Calculated properties

| compound | symmetry | case | method | result |
|---|---|---|---|---|
| monoclinic BiSnSbTe₄ | P2₁/m | - | r²SCAN+rVV10 | electron effective mass 0.14 m_e |
| tetragonal Ni₂HfSi₂ | I4/mmm | - | SG4 | density of states within about 0.2 eV of the Fermi level 0.526 states/eV per atom |
| trigonal VTiHfSe₆ | P3m1 | - | LDA | magnetic moment 0.1 μB/atom |
| orthorhombic Mn₄SSe₃ | Amm2 | same cell size and shape as Zn₄SSe₃ | PBEsol | density of states within about 0.2 eV of the Fermi level 0.700 states/eV per atom; spin polarisation near the Fermi level -26.36 %; largest spin moment on one atom 4.049 μB |
| trigonal Fe₅Ge | P3̄m1 | - | PBEsol | formation energy -0.1 eV/atom |
| tetragonal FeCs₃O₄ | I4/mmm | - | r²SCAN | magnetic moment 0.6 μB/atom |
| NbAu2Co | P4/mmm | on the lattice of NbIr2Co | PBEsol | mean distance to the nearest neighbour 2.679 Å; mean distance from the Au site to its 12 nearest neighbours 2.686 Å |
| trigonal NbTiCrN₃ | P3m1 | ε_biax = +2.25% in the (101̄0) plane, all other strains zero | PBEsol | magnetic moment 0.4 μB/atom |